Calculated properties

crystal, system, theory, remark, result
added boron atom in amorphous Al60Ti40, "in one cell, at the highest saddle of the easiest endless path, with nearby atoms Ti 2.08, Al 2.10, Al 2.13, Ti 2.14, Ti 2.14 Å away, without zero-point energy", RPBE on rescaled r²SCAN geometries, not checked against measurements; a learned potential made the glass, "E_a for permeation per atom, referenced to α-rhombohedral B 0.97 eV; diffusion energy barrier 1.80 eV"
added nitrogen atom in amorphous Ru70Ta30, "in one cell, at the highest saddle of the easiest endless path, with nearby atoms Ru 1.97, Ru 2.00, Ru 2.01, Ru 2.09, Ta 2.13, Ta 2.59 Å away, without zero-point energy", r2SCAN, not checked against measurements; for H in metallic glasses such barriers are mostly above the measured ones; a learned potential made the glass, "E_a,perm (per atom, vs. N2 gas) 0.83 eV"
added chlorine atom in amorphous Ti42C17N41, "in one cell, at the highest saddle of the easiest endless path, with nearby atoms C 1.89, Ti 2.39, Ti 2.48, Ti 2.63, Ti 2.98, Ti 3.04 Å away, without zero-point energy", r2SCAN, "not checked against measurements; the glass itself settled at a saddle, which makes this unsure; for H in metallic glasses such barriers are mostly above the measured ones; a learned potential made the glass", "E_a,perm (per atom, vs. Cl2 gas) 3.25 eV; diffusion energy barrier 4.91 eV"
an extra Cl atom in amorphous Ta50N32O18, "in one cell, at the highest saddle of the easiest endless path, with nearby atoms Ta 2.32, Ta 2.43, N 2.53, N 2.54, Ta 2.68, Ta 2.78 Å away, without zero-point energy", RPBE on rescaled r²SCAN geometries, not checked against measurements; for H in metallic glasses such barriers are mostly above the measured ones; a learned potential made the glass, "E_a,perm (per atom, vs. Cl2 gas) 2.90 eV"